Calculated properties

Crystal	System	Functional	Remark	Electron affinity (from the bulk band edge, mean of both faces) [eV]
slab model of the monoclinic HfO₂ (010) surface (P21/c, free-standing, 5 cation layers)	pristine surface	HSE06 on r2SCAN+rVV10 geometries	not checked against measurements; the k-mesh can miss a band edge	3.33
a free-standing (001) film of 6 cation layers cut from tetragonal (P42/nmc) Hf0.5Zr0.5O2	indexed on a 3.6 × 3.6 × 5.2 Å cell, Hf and Zr in alternate planes, with 1 × (O replaced by 2 Cl) on each face per 26 Å² cell	one-shot HSE06 on r2SCAN+rVV10 orbitals and geometries	not checked against measurements; it may have no barrier to the lower form; only metastable; the k-mesh can miss a band edge	3.96